Relaxed structures from a DFT study of these cases:
- N on Si's site with added H near the interface of Si3N4 on Si(001)
- N on Si's site near the interface of Si3N4 on Si(001)

They can include metastable forms and reference structures, such as a clean host or a free molecule. Learned potentials proposed many of the starting structures, and made any amorphous part.

A periodic cell (H19N73Si162, charge -1, net moment 1 μB), relaxed in r2SCAN:
254
Lattice="11.5491 0 0 0 11.5491 0 0.5542 0.4135 28.1478" pbc="T T T"
N 6.862 3.539 0.026
Si 6.56 8.957 0.035
N 11.401 5.04 0.105
N 6.554 10.644 0.119
H 0.107 6.003 0.287
N 4.037 3.941 0.46
N 4.155 0.233 0.572
Si 9.714 0.464 0.791
Si 9.918 4.57 0.984
Si 9.723 8.477 0.956
Si 2.481 3.463 1.144
Si 5.64 3.801 1.21
Si 2.548 11.52 1.233
Si 2.823 7.718 1.325
Si 5.645 11.417 1.409
Si 5.219 7.832 1.542
Si 9.97 2.37 2.216
Si 2.133 5.66 2.348
Si 9.776 6.398 2.381
Si 5.891 5.806 2.509
Si 9.643 10.203 2.48
Si 5.997 1.916 2.572
Si 2.174 9.631 2.572
Si 2.272 1.803 2.702
Si 5.724 9.675 2.925
Si 8.042 2.15 3.724
Si 0.193 6.046 3.705
Si 0.207 2.137 3.787
Si 7.881 6.04 3.775
Si 0.112 9.868 3.766
Si 3.976 5.76 3.892
Si 7.836 9.832 3.949
Si 4.152 1.915 4.053
Si 3.851 9.716 4.22
Si 0.196 4.094 5.112
Si 7.941 4.064 5.119
Si 0.185 7.911 5.148
Si 0.18 0.207 5.192
Si 7.906 0.252 5.224
Si 7.865 7.871 5.248
Si 4.059 3.909 5.301
Si 3.966 7.683 5.328
Si 4.017 0.104 5.49
Si 9.844 4.035 6.518
Si 9.825 0.155 6.597
Si 2.078 4.007 6.567
Si 6.032 4.005 6.562
Si 2.039 7.822 6.624
Si 5.949 7.81 6.615
Si 9.827 7.837 6.557
Si 2.028 0.178 6.689
Si 6.025 0.16 6.681
Si 9.834 2.122 7.915
Si 9.839 5.922 7.939
Si 2.058 2.125 7.989
Si 5.993 2.117 7.979
Si 2.078 5.902 7.97
Si 5.99 5.894 7.974
Si 2.087 9.744 7.982
Si 5.99 9.734 7.98
Si 9.827 9.745 7.954
Si 4.028 2.119 9.301
Si 7.93 2.11 9.308
Si 0.186 5.893 9.348
Si 4.03 5.921 9.305
Si 7.922 5.899 9.32
Si 4.04 9.747 9.316
Si 7.906 9.712 9.341
Si 11.708 2.114 9.353
Si 0.187 9.716 9.358
Si 7.921 0.155 10.608
Si 4.04 11.702 10.611
Si 11.742 11.691 10.639
Si 4.031 4.025 10.696
Si 7.938 4.006 10.722
Si 4.034 7.819 10.711
Si 7.886 7.781 10.724
Si 11.749 7.783 10.748
Si 11.75 4.015 10.754
Si 5.983 0.19 11.928
Si 5.971 4.045 12.033
Si 9.824 11.63 11.98
Si 2.127 11.713 11.979
Si 2.142 4.021 12.116
Si 9.85 3.968 12.126
Si 9.804 7.731 12.084
Si 2.135 7.804 12.133
Si 5.948 7.795 12.102
Si 5.962 2.099 13.311
Si 9.803 9.7 13.332
Si 6 9.836 13.283
Si 2.205 2.048 13.395
Si 9.919 1.96 13.363
Si 2.065 9.821 13.362
Si 5.907 5.867 13.549
Si 2.164 5.889 13.592
Si 9.797 5.859 13.552
Si 7.921 1.971 14.559
Si 4.066 9.979 14.568
Si 0.307 1.899 14.746
Si 7.895 9.707 14.681
Si 11.677 9.743 14.73
Si 4.118 2.183 14.786
Si 7.831 5.801 14.917
Si 11.742 5.856 14.913
Si 4.057 5.853 15.102
Si 4.182 8.149 15.924
Si 7.991 11.673 15.959
Si 4.236 0.253 16.062
Si 7.882 3.706 16.095
Si 11.713 3.792 16.081
Si 7.803 7.828 16.142
Si 11.814 7.865 16.164
Si 11.734 11.574 16.248
Si 3.962 3.758 16.606
N 1.522 10.637 16.871
H 3.154 0.467 17.05
H 9.674 9.754 17.115
Si 9.816 3.155 17.306
Si 9.767 8.266 17.312
Si 2.347 8.487 17.252
Si 9.762 0.701 17.367
Si 5.937 8.489 17.448
Si 6.166 11.663 17.381
Si 6.165 3.193 17.643
Si 1.681 3.291 17.781
N 1.89 10.047 18.038
N 6.113 10.088 18.172
N 1.244 1.792 18.436
N 6.32 1.523 18.463
N 2.803 7.353 18.493
N 5.684 7.333 18.721
H 6.403 6.617 18.783
N 9.797 4.017 18.889
N 6.641 4.32 18.947
H 11.615 7.284 18.89
H 6.818 10.027 18.918
N 1.295 4.619 18.955
Si 4.2 6.806 19.38
N 4.007 5.086 19.451
Si 1.401 7.37 19.502
N 11.095 9.931 19.509
Si 9.899 11.203 19.5
Si 9.8 8.742 19.619
Si 8.22 4.071 19.678
Si 1.225 10.208 19.711
Si 11.324 4.28 19.783
Si 0.705 1.443 19.998
N 8.704 10.091 20.135
Si 6.421 1.682 20.219
Si 5.356 4.287 20.186
Si 2.435 4.94 20.265
N 10.622 0.874 20.397
N 1.77 8.815 20.431
H 9.998 1.643 20.619
N 7.812 2.633 20.642
N 5.093 2.691 20.687
N 0.474 2.978 20.713
N 1.612 11.591 20.71
N 1.749 6.409 20.826
H 3.998 10.255 20.864
N 9.265 7.781 20.989
N 8.37 5.07 21.091
H 6.078 8.617 21.116
N 4.184 7.187 21.164
N 10.935 5.123 21.292
N 5.991 0.567 21.517
Si 2.618 7.795 21.487
H 6.506 5.768 21.605
Si 8.317 9.222 21.604
N 5.764 5.082 21.675
Si 9.573 6.176 21.68
N 3.058 4.409 21.816
N 6.593 9.216 21.761
N 3.971 10.418 21.872
Si 8.27 3.62 22.01
Si 4.869 1.8 22.148
Si 11.229 3.547 22.076
Si 4.271 5.717 22.2
Si 2.622 11.506 22.166
Si 5.681 10.584 22.292
N 3.153 1.597 22.361
N 9.764 2.834 22.412
H 11.57 8.815 22.483
Si 2.481 3.13 22.826
H 10.991 11.649 22.79
N 11.296 8.005 23.029
N 2.404 8.126 23.076
N 0.802 3.077 23.244
N 8.949 9.56 23.233
N 9.276 6.442 23.422
N 7.96 3.835 23.73
N 5.427 2.046 23.811
Si 9.809 8.106 23.82
N 2.075 10.872 23.77
N 10.876 11.558 23.802
N 8.21 0.968 23.861
Si 9.084 2.446 23.92
N 4.206 5.973 23.911
Si 1.105 7.459 23.892
N 6.04 10.841 24.005
N 1.349 5.819 24.09
H 4.414 7.943 24.236
Si 9.218 11.103 24.17
Si 2.657 9.288 24.283
Si 6.575 0.899 24.439
N 3.074 3.549 24.367
H 0.581 5.315 24.52
Si 8.379 5.354 24.482
Si 2.814 5.222 24.738
N 4.286 8.848 24.681
Si 0.789 11.564 24.753
Si 11.967 2.763 24.855
N 7.029 6.324 24.89
Si 5.481 5.66 25.011
N 10.257 2.53 25.092
Si 4.455 2.814 25.058
N 1.403 8.46 25.294
Si 5.544 9.786 25.281
N 1.282 1.503 25.538
N 10.096 8.413 25.546
N 5.231 4.156 25.785
N 11.934 4.105 25.916
N 8.806 10.852 25.852
N 9.109 4.92 26.016
N 11.888 10.73 26.129
N 6.571 1.022 26.188
Si 11.665 9.051 26.238
N 3.92 1.748 26.312
Si 10.293 3.751 26.257
N 6.978 8.854 26.284
Si 8.819 9.239 26.346
Si 6.756 7.09 26.446
N 2.806 5.348 26.485
N 4.743 10.592 26.524
N 5.179 6.535 26.572
Si 2.301 1.729 26.936
Si 7.997 0.4 27.027
Si 5.031 0.649 26.996
H 4.018 10.058 26.983
Si 4.435 5.074 27.066
Si 1.412 4.589 27.164
H 10.234 3.282 27.64
Si 8.577 5.103 27.684
N 7.773 6.597 27.698
Si 11.997 11.085 27.808
N 9.027 1.335 27.906
N 2.052 3.191 27.941
H 2.991 8.31 28.043
N 11.607 9.257 28.01
N 2.037 11.89 27.99
H 7.761 2.986 28.117
H 8.375 7.326 28.072
N 8.845 9.01 28.057

A periodic cell (H19N73Si162, charge -1, net moment 1 μB), relaxed in r2SCAN:
254
Lattice="11.5491 0 0 0 11.5491 0 0.5542 0.4135 28.1478" pbc="T T T"
N 6.865 3.545 0.026
Si 6.569 8.961 0.035
N 11.404 5.048 0.11
N 6.56 10.647 0.123
H 0.105 6.012 0.295
N 4.039 3.949 0.461
N 4.155 0.231 0.573
Si 9.719 0.467 0.793
Si 9.92 4.573 0.987
Si 9.733 8.481 0.951
Si 2.483 3.469 1.147
Si 5.641 3.803 1.21
Si 2.547 11.521 1.234
Si 2.82 7.717 1.325
Si 5.644 11.415 1.411
Si 5.218 7.832 1.537
Si 9.969 2.369 2.219
Si 2.129 5.658 2.351
Si 9.774 6.399 2.383
Si 5.886 5.805 2.51
Si 9.643 10.2 2.481
Si 5.992 1.913 2.571
Si 2.167 9.628 2.572
Si 2.269 1.803 2.701
Si 5.717 9.67 2.926
Si 8.036 2.14 3.721
Si 0.186 6.036 3.71
Si 0.202 2.126 3.791
Si 7.876 6.032 3.773
Si 0.104 9.854 3.774
Si 3.97 5.752 3.893
Si 7.83 9.822 3.945
Si 4.147 1.907 4.053
Si 3.843 9.706 4.221
Si 0.184 4.081 5.116
Si 7.928 4.05 5.113
Si 0.169 0.195 5.196
Si 7.895 0.241 5.221
Si 0.169 7.895 5.16
Si 7.851 7.862 5.245
Si 4.048 3.899 5.302
Si 3.952 7.672 5.33
Si 4.006 0.093 5.49
Si 9.824 4.013 6.514
Si 9.808 0.137 6.599
Si 2.066 3.99 6.57
Si 6.021 3.988 6.561
Si 2.025 7.802 6.631
Si 5.936 7.794 6.615
Si 9.801 7.814 6.565
Si 6.013 0.144 6.681
Si 2.016 0.16 6.692
Si 9.811 2.103 7.917
Si 9.796 5.89 7.941
Si 2.042 2.107 7.992
Si 5.977 2.099 7.98
Si 2.06 5.879 7.978
Si 5.974 5.874 7.971
Si 2.069 9.725 7.985
Si 5.972 9.716 7.98
Si 9.801 9.726 7.957
Si 4.012 2.095 9.303
Si 7.908 2.087 9.318
Si 11.685 2.092 9.349
Si 4.021 5.889 9.305
Si 7.883 5.854 9.344
Si 11.695 5.862 9.33
Si 4.023 9.72 9.316
Si 7.88 9.687 9.35
Si 11.711 9.691 9.354
Si 4.017 11.676 10.608
Si 7.892 11.682 10.619
Si 11.715 11.667 10.631
Si 4.012 3.995 10.705
Si 11.705 3.996 10.744
Si 7.867 7.75 10.729
Si 11.714 7.745 10.726
Si 4.028 7.785 10.704
Si 7.875 3.955 10.767
Si 5.949 11.704 11.941
Si 9.801 11.613 11.981
Si 2.1 11.683 11.964
Si 5.903 3.944 12.115
Si 2.104 4.017 12.088
Si 9.812 3.95 12.131
Si 2.107 7.739 12.086
Si 5.935 7.739 12.112
Si 9.785 7.713 12.09
Si 2.119 2.046 13.342
Si 2.045 9.749 13.291
Si 9.796 9.688 13.339
Si 6.008 9.794 13.273
Si 9.844 1.945 13.361
Si 5.817 1.976 13.431
Si 5.894 5.814 13.567
Si 9.788 5.842 13.557
Si 2.155 5.86 13.587
Si 4.04 9.852 14.484
Si 7.851 1.937 14.577
Si 11.797 1.909 14.71
Si 7.89 9.679 14.693
Si 11.694 9.726 14.705
Si 3.882 2.025 14.892
Si 7.827 5.765 14.927
Si 11.742 5.86 14.91
Si 4.049 5.785 15.11
Si 4.202 8.085 15.911
Si 3.454 11.523 16.022
Si 8.057 11.647 15.967
Si 7.889 3.67 16.111
Si 11.724 3.799 16.07
Si 7.832 7.795 16.147
Si 11.845 7.879 16.168
Si 0.343 11.564 16.168
Si 3.935 3.683 16.647
N 1.95 11.105 16.837
H 4.832 11.66 16.929
H 9.675 9.755 17.086
Si 2.388 8.521 17.239
Si 9.897 0.679 17.328
Si 9.847 3.14 17.308
Si 9.796 8.273 17.306
Si 5.971 8.461 17.444
Si 6.362 11.622 17.519
Si 6.178 3.163 17.665
Si 1.683 3.324 17.792
N 2.099 10.144 17.957
N 6.208 10.034 18.226
N 6.398 1.505 18.526
N 1.225 1.846 18.454
N 2.817 7.373 18.472
H 6.392 6.554 18.739
N 5.703 7.302 18.706
N 9.806 4.01 18.891
H 11.627 7.314 18.886
N 6.645 4.313 18.953
N 1.291 4.658 18.957
H 6.87 9.905 19
Si 4.21 6.814 19.371
N 11.187 9.956 19.44
N 4.006 5.096 19.453
Si 1.418 7.4 19.486
Si 9.984 11.219 19.48
Si 9.883 8.765 19.607
Si 1.34 10.263 19.598
Si 8.231 4.083 19.685
Si 11.332 4.292 19.786
Si 0.731 1.471 20.014
N 8.792 10.113 20.124
Si 5.356 4.296 20.191
Si 6.456 1.702 20.271
Si 2.432 4.97 20.271
N 10.662 0.878 20.426
N 1.821 8.861 20.372
H 10.026 1.631 20.668
N 5.109 2.7 20.701
N 7.834 2.661 20.672
N 0.497 3.006 20.729
N 1.675 11.623 20.668
N 1.763 6.454 20.819
H 4.035 10.282 20.855
N 9.314 7.807 20.977
N 8.384 5.1 21.088
H 6.116 8.632 21.111
N 4.204 7.21 21.153
N 10.951 5.146 21.292
N 6.018 0.588 21.549
Si 2.644 7.845 21.459
H 6.512 5.785 21.596
Si 8.368 9.25 21.585
N 5.77 5.1 21.674
Si 9.594 6.202 21.675
N 6.639 9.254 21.728
N 3.059 4.437 21.819
N 4 10.435 21.864
Si 8.291 3.657 22.022
Si 11.247 3.576 22.087
Si 2.644 11.522 22.149
Si 4.88 1.816 22.167
Si 4.278 5.743 22.197
Si 5.71 10.596 22.297
N 3.165 1.617 22.369
N 9.781 2.866 22.423
H 11.58 8.836 22.477
Si 2.492 3.15 22.83
H 11.001 11.672 22.788
N 11.309 8.023 23.021
N 2.413 8.16 23.051
N 8.973 9.583 23.226
N 0.816 3.099 23.253
N 9.286 6.465 23.418
N 7.971 3.858 23.737
N 5.439 2.059 23.826
Si 9.825 8.126 23.815
N 2.09 10.893 23.756
N 10.89 11.582 23.801
N 8.223 0.987 23.867
Si 9.095 2.466 23.926
N 4.217 5.995 23.911
Si 1.124 7.479 23.874
N 6.06 10.847 24.01
N 1.365 5.84 24.084
H 4.421 7.953 24.233
Si 9.234 11.122 24.172
Si 2.671 9.31 24.27
Si 6.588 0.909 24.445
N 3.09 3.568 24.369
H 0.594 5.342 24.52
Si 8.392 5.377 24.486
Si 2.826 5.24 24.739
N 4.297 8.863 24.669
Si 0.805 11.581 24.747
Si 11.976 2.779 24.86
N 7.038 6.342 24.893
Si 5.49 5.677 25.013
N 10.267 2.546 25.099
Si 4.465 2.829 25.067
N 1.419 8.477 25.279
Si 5.555 9.795 25.283
N 1.293 1.519 25.539
N 10.109 8.427 25.541
N 5.24 4.173 25.789
N 11.943 4.125 25.916
N 8.817 10.864 25.852
N 9.119 4.94 26.021
N 11.903 10.742 26.122
N 6.578 1.029 26.194
Si 11.68 9.063 26.228
N 3.928 1.762 26.319
Si 10.303 3.77 26.261
N 6.987 8.864 26.285
Si 8.831 9.25 26.344
N 2.812 5.364 26.488
Si 6.764 7.103 26.451
N 4.745 10.602 26.519
N 5.186 6.552 26.574
Si 2.308 1.741 26.94
Si 8.003 0.406 27.032
Si 5.035 0.656 26.998
H 4.02 10.067 26.977
Si 4.441 5.089 27.07
Si 1.419 4.604 27.167
H 10.243 3.292 27.641
Si 8.58 5.111 27.689
N 7.776 6.605 27.705
Si 12.003 11.094 27.802
N 9.032 1.342 27.91
N 2.055 3.203 27.941
H 2.986 8.305 28.043
N 11.615 9.266 28.001
N 2.041 11.899 27.989
H 7.767 2.993 28.118
H 8.382 7.333 28.075
N 8.854 9.016 28.054

A periodic cell (H19N73Si162), relaxed in r2SCAN:
254
Lattice="11.5491 0 0 0 11.5491 0 0.5542 0.4135 28.1478" pbc="T T T"
N 6.871 3.536 0.026
Si 6.581 8.95 0.039
N 11.409 5.034 0.1
N 6.573 10.637 0.126
H 0.112 5.998 0.283
N 4.044 3.941 0.469
N 4.165 0.211 0.575
Si 9.732 0.459 0.792
Si 9.927 4.561 0.981
Si 9.74 8.473 0.954
Si 2.487 3.462 1.151
Si 5.649 3.798 1.214
Si 2.554 11.514 1.238
Si 2.818 7.715 1.329
Si 5.654 11.407 1.414
Si 5.218 7.828 1.538
Si 9.972 2.366 2.219
Si 2.125 5.657 2.356
Si 9.774 6.391 2.378
Si 5.886 5.803 2.513
Si 9.644 10.199 2.478
Si 5.993 1.912 2.577
Si 2.161 9.627 2.576
Si 2.268 1.801 2.707
Si 5.716 9.667 2.928
Si 8.037 2.15 3.724
Si 0.178 6.039 3.716
Si 0.198 2.134 3.797
Si 7.875 6.041 3.774
Si 0.096 9.861 3.779
Si 3.966 5.759 3.896
Si 7.828 9.835 3.942
Si 4.145 1.92 4.06
Si 3.837 9.718 4.22
Si 0.17 4.09 5.129
Si 7.924 4.063 5.119
Si 0.155 0.203 5.202
Si 7.887 0.252 5.221
Si 0.148 7.902 5.166
Si 7.841 7.878 5.239
Si 4.041 3.914 5.313
Si 3.936 7.686 5.327
Si 3.995 0.105 5.494
Si 9.807 4.032 6.537
Si 9.793 0.151 6.606
Si 2.054 4.01 6.578
Si 6.018 4.012 6.569
Si 2.007 7.821 6.63
Si 5.921 7.826 6.601
Si 9.775 7.833 6.575
Si 2.002 0.177 6.694
Si 6.004 0.163 6.68
Si 9.784 2.113 7.933
Si 2.023 2.124 7.994
Si 5.964 2.118 7.981
Si 2.036 5.907 7.983
Si 5.963 5.919 7.96
Si 9.759 5.917 7.965
Si 2.046 9.744 7.988
Si 5.952 9.739 7.979
Si 9.771 9.746 7.969
Si 3.996 2.118 9.296
Si 7.879 2.095 9.341
Si 4.015 5.933 9.284
Si 11.667 5.915 9.338
Si 4.001 9.75 9.313
Si 11.664 2.114 9.354
Si 7.836 5.902 9.378
Si 7.846 9.712 9.365
Si 11.686 9.718 9.359
Si 3.995 11.703 10.609
Si 11.683 11.69 10.641
Si 3.995 4.039 10.666
Si 11.645 4.036 10.724
Si 4.029 7.817 10.699
Si 7.834 11.69 10.656
Si 7.786 3.978 10.767
Si 7.854 7.805 10.782
Si 11.707 7.795 10.758
Si 2.077 0.175 11.961
Si 2.076 4.121 12.003
Si 9.763 11.648 11.989
Si 5.885 11.699 11.999
Si 9.727 4.04 12.092
Si 2.129 7.803 12.092
Si 5.903 7.774 12.15
Si 9.791 7.804 12.146
Si 5.813 3.897 12.153
Si 1.973 2.168 13.217
Si 9.613 2.033 13.278
Si 2.135 9.804 13.318
Si 5.972 9.807 13.372
Si 9.835 9.784 13.433
Si 5.575 1.916 13.534
Si 5.887 5.798 13.548
Si 2.135 5.903 13.563
Si 9.768 5.903 13.573
Si 11.592 2.157 14.481
Si 7.674 1.937 14.583
Si 7.889 9.731 14.742
Si 4.035 9.843 14.689
Si 11.827 9.831 14.73
Si 7.805 5.791 14.937
Si 11.743 5.957 14.917
Si 3.401 1.97 15.046
Si 4.038 5.715 15.05
Si 0.608 0.365 15.811
Si 4.228 7.938 15.902
N 2.445 0.733 16.022
Si 7.866 11.692 16.034
Si 7.836 3.681 16.098
Si 11.686 3.881 16.054
Si 7.838 7.818 16.165
Si 0.346 7.972 16.194
Si 3.92 3.712 16.612
Si 3.497 11.079 16.752
H 9.692 9.801 17.052
Si 9.942 0.718 17.225
Si 9.815 3.172 17.277
Si 9.826 8.319 17.279
Si 2.477 8.45 17.265
Si 5.959 8.406 17.467
Si 5.902 11.61 17.486
Si 6.143 3.152 17.667
Si 1.758 3.521 17.738
N 2.485 10.134 17.926
H 2.008 1.239 17.991
N 6.086 10.008 18.219
N 6.256 1.491 18.502
N 1.554 1.953 18.546
N 2.816 7.296 18.504
H 6.38 6.48 18.727
N 5.71 7.246 18.731
N 9.796 4.019 18.872
N 6.619 4.298 18.95
H 11.615 7.301 18.938
H 6.889 9.98 18.858
N 1.264 4.701 18.956
N 11.363 9.951 19.26
Si 4.218 6.764 19.403
Si 10.139 11.207 19.352
N 3.99 5.05 19.475
Si 1.423 7.368 19.519
Si 1.522 10.222 19.522
Si 10.025 8.753 19.567
Si 8.216 4.077 19.665
Si 11.308 4.308 19.774
Si 0.857 1.459 20.066
N 8.983 10.119 20.084
Si 6.434 1.686 20.249
Si 5.351 4.271 20.214
N 10.799 0.856 20.335
Si 2.422 4.946 20.313
N 1.853 8.832 20.393
H 10.141 1.587 20.593
N 7.833 2.64 20.626
N 1.815 11.599 20.603
N 5.107 2.684 20.727
N 0.536 3.013 20.684
N 1.757 6.428 20.859
N 9.406 7.801 20.933
H 6.253 8.729 20.943
H 4.095 10.229 20.859
N 8.396 5.085 21.067
N 4.213 7.167 21.169
N 10.955 5.119 21.288
N 6.039 0.578 21.543
Si 2.665 7.812 21.485
Si 8.478 9.267 21.533
H 6.514 5.776 21.597
N 6.744 9.285 21.642
N 5.785 5.077 21.684
Si 9.607 6.194 21.66
N 3.07 4.407 21.841
N 4.063 10.386 21.868
Si 8.313 3.627 21.989
Si 11.267 3.545 22.066
Si 4.908 1.794 22.186
Si 4.295 5.712 22.219
Si 2.716 11.478 22.157
Si 5.778 10.574 22.282
N 3.191 1.583 22.383
N 9.802 2.813 22.374
H 11.62 8.822 22.506
H 11.038 11.627 22.785
Si 2.519 3.117 22.851
N 11.339 8 23.03
N 2.439 8.13 23.071
N 0.834 3.059 23.23
N 9.024 9.576 23.199
N 9.292 6.46 23.396
N 8.01 3.84 23.702
N 2.118 10.861 23.745
N 5.462 2.035 23.837
Si 9.848 8.113 23.811
N 10.921 11.565 23.798
N 8.247 0.966 23.856
Si 9.121 2.442 23.897
N 4.231 5.968 23.924
Si 1.146 7.453 23.891
N 6.105 10.813 23.998
N 1.38 5.811 24.089
H 4.45 7.931 24.234
Si 9.262 11.105 24.167
Si 2.697 9.28 24.286
Si 6.616 0.882 24.447
N 3.106 3.541 24.384
H 0.611 5.319 24.537
Si 8.406 5.361 24.468
N 4.326 8.838 24.674
Si 0.836 11.561 24.744
Si 11.996 2.756 24.848
Si 2.84 5.217 24.75
N 7.052 6.321 24.886
Si 5.507 5.654 25.023
N 10.288 2.534 25.071
Si 4.487 2.806 25.082
N 1.44 8.455 25.293
Si 5.585 9.773 25.281
N 1.318 1.5 25.529
N 10.124 8.412 25.537
N 5.257 4.153 25.799
N 8.837 10.847 25.846
N 11.961 4.102 25.905
N 9.13 4.917 26.004
N 11.93 10.725 26.119
N 6.596 1.005 26.191
Si 10.317 3.751 26.244
Si 11.696 9.048 26.234
N 3.946 1.741 26.326
N 7.004 8.849 26.28
Si 8.846 9.234 26.345
Si 6.782 7.087 26.447
N 2.826 5.349 26.493
N 4.764 10.585 26.508
N 5.205 6.533 26.576
Si 2.324 1.726 26.942
Si 5.053 0.634 27.002
H 4.042 10.044 26.967
Si 8.021 11.939 27.031
Si 4.454 5.075 27.077
Si 1.429 4.586 27.166
H 10.256 3.271 27.622
Si 8.593 5.093 27.678
N 7.798 6.592 27.697
Si 12.016 11.083 27.802
N 9.05 1.332 27.901
N 2.066 3.188 27.941
H 2.985 8.305 28.047
N 11.621 9.257 28.003
N 2.052 11.888 27.99
H 7.767 2.983 28.119
H 8.403 7.318 28.071
N 8.865 9.005 28.054
